DFT results

| compound | theory | remark | result |
|---|---|---|---|
| glassy Fe-Si-B-W (18 at.% Si, 13 at.% B and 11 at.% W, balance Fe) | DFT (r2SCAN) | a learned potential made the glass | gravimetric density 8.525 g/cm³; CN_avg 11.848; mean bond length 2.528 Å; ΔE_form 0.020 eV/atom |
| Se-Sb-Te glass (21 at.% Sb and 19 at.% Te, balance Se) | r2SCAN+rVV10 | a learned potential made the glass | gravimetric density 5.170 g/cm³; Young's modulus (Y) 17.938 GPa; mean bond length 2.621 Å; ΔE_form -0.043 eV/atom |
| SiAlTiON glass (27.2 at.% Si, 8.2 at.% Al, 1.9 at.% Ti, 47.7 at.% O and 15.1 at.% N) | a learned potential | - | specific mass 2.617 g/cm³; number density 76.975 atoms/nm³; mean cation co-ordination number 4.078 |
| Zr-Mo-N glass (38 at.% Mo and 12 at.% N, balance Zr) | DFT (r2SCAN) | a learned potential made the glass; some cells are partly ordered | specific mass 7.63 g/cm³ |
| glassy Fe-Zr-P-Hf (17 at.% Zr, 15 at.% P and 11 at.% Hf, balance Fe) | DFT (r2SCAN) | a learned potential made the glass | gravimetric density 8.085 g/cm³; CN_avg 12.145; mean bond length 2.743 Å; ΔE_form -0.278 eV/atom |
| tin zirconium magnesium gallium oxide glass (Sn0.36Zr0.26Mg0.2Ga0.18O1.71) | r2SCAN+rVV10 | a learned potential made the glass | gravimetric density 5.444 g/cm³; Young's modulus (Y) 121.921 GPa; mean number of nearest neighbours around a cation 5.555; mean bond length 2.051 Å; ΔE_form -2.500 eV/atom |
| amorphous Hf59Si41 oxynitride with 33% N | r2SCAN+rVV10 | a learned potential made the glass | specific mass 6.87 g/cm³ |
| Te-Se-Sb glass (32 at.% Se and 17 at.% Sb, balance Te) | r2SCAN+rVV10 | a learned potential made the glass | specific mass 5.48 g/cm³ |